1. AlSnS2 [I4/mcm], (100) surface, 7.8 Å film: r2SCAN+SOC density of states within about 0.2 eV of the Fermi level 0.328 states/eV per atom
2. MgHgTe2 [Pmn21]: DFT (r2SCAN) bulk modulus 39 GPa
3. YGa6 [P4/nbm], neutral Ga interstitial, 28-atom cell: vdW-DF3-opt1 density of states within about 0.4 eV of the Fermi level 0.259 states/eV per atom
4. ReW<sub>3</sub>Se<sub>8</sub> [#25]: r2SCAN+D3(BJ) lattice constant a 3.285 Å, lattice constant b 13.07 Å, lattice constant c 5.723 Å
5. InAl3PAs3 [R3m], (11-20) surface, 8.1 Å film: DFT-LDA calculated smallest direct gap 1.532 eV
6. Al<sub>4</sub>GaY<sub>5</sub> [#123], (110) surface, 10.1 Å film: DFT (r2SCAN) work function 3.3 eV
7. Ga<sub>4</sub>InAsSb<sub>4</sub> [#8], (010) surface, 4.3 Å film: DFT (PBEsol) surface energy 0.4 J/m²
8. NiTiSi [#189], (10-10) surface, 20.9 Å film: BEEF-vdW density of states within about 0.2 eV of the Fermi level 0.731 states/eV per atom
9. ZnCuAs [#216], Ga<sub>Zn</sub> defect, 1 in 8: DFT (PBEsol) density of states within about 0.4 eV of the Fermi level 0.250 states/eV per atom
10. AgSn5 [Cmmm], (100) surface, 5.0 Å film: GAM work function 4.3 eV
11. zirconium nitride [#189]: AM05 density of states within about 0.4 eV of the Fermi level 0.582 states/eV per atom
12. Co<sub>4</sub>Ru<sub>3</sub>Ge<sub>2</sub>Si<sub>2</sub> [#156], Pt<sub>Ru</sub> defect (7-fold site), 1 in 9: vdW-DF2 (remark: doubtful: it includes the strain energy of another functional's geometry) substitution energy -0.3 eV
13. Re<sub>2</sub>SSe<sub>3</sub> [#2], freestanding sheet, 1 layer: r2SCAN+D3(BJ) calculated band gap 1.4 eV
14. Nb3N2 [R-3c], (0001) surface, 10.3 Å film: DFT (PBEsol) surface energy 2.8 J/m²
15. Ge<sub>7</sub>Sb [#160]: DFT (r2SCAN) (remark: doubtful: the k-mesh, or the interpolation on it, may be too coarse) density of states within about 0.4 eV of the Fermi level 0.582 states/eV per atom
16. Al<sub>2</sub>Rh<sub>4</sub>FeMn [#123], Zn<sub>Rh</sub> defect, 1 in 16: DFT (PBEsol) density of states within about 0.4 eV of the Fermi level 0.572 states/eV per atom, spin polarisation near the Fermi level -35.92 %, net spin moment of the cell 34.2 μB, largest spin moment on one atom 3.634 μB
17. Zr2TaFe, (110) film, about 9 Å thick, with Co for the outermost Fe: hybrid DFT (HSE06) work function 4.0 eV
18. Mn2CoNi9 [P4/mmm]: DFT (r2SCAN) lattice constant a 3.519 Å, lattice constant c 10.64 Å
19. Ti4Pt3 [R-3]: optPBE-vdW density of states within about 0.4 eV of the Fermi level 1.063 states/eV per atom
20. Zn<sub>5</sub>Cd<sub>2</sub>MgO<sub>8</sub> [#6], neutral V<sub>O</sub> defect (site 2 of 8), 32-atom cell, from the pure elements: DFT-LDA (remark: doubtful: it includes the strain energy of another functional's geometry) formation energy 4.5 eV
21. AgCuAl$_2$Te$_4$(100) surface [I-42m], 12.1-Å-thick slab: HSEsol ionization energy 5.7 eV
22. PdPt<sub>6</sub>Fe<sub>7</sub> [#123]: DFT (r2SCAN) (remark: doubtful: it includes the strain energy of another functional's geometry) formation energy -0.3 eV per atom
23. Co<sub>9</sub>ThSi<sub>2</sub> [#141]: r2SCAN+rVV10 density of states within about 0.4 eV of the Fermi level 1.012 states/eV per atom, spin polarisation near the Fermi level -51.35 %, largest spin moment on one atom 1.505 μB
24. VBaAsO<sub>6</sub> [#149], (11-20) surface, 5.0 Å film: hybrid DFT (HSE06) surface energy 0.1 J/m²